ordered Mg2.5Zn0.5Ga2 (No. 123), neutral point defect V_Ga (site 2 of 2), 40 atoms/cell; HSEsol; N(E) within ~0.4 eV of E_F 0.319 states/eV per atom
LaIrGeN (No. 129); SevenNet-l3i5 (machine-learned potential) (remark: without LO-TO splitting); highest optical phonon frequency at Γ 556 cm-1
ScZr2Fe (No. 99), neutral point defect Zr_Sc, 32 atoms/cell; r2SCAN; average nearest-neighbor outward relaxation at the defect site -0.015 angstrom; maximum atomic displacement in the host lattice 0.044 angstrom
CsNa2I3 (C2/m); HSE06; calculated band gap 4.45 eV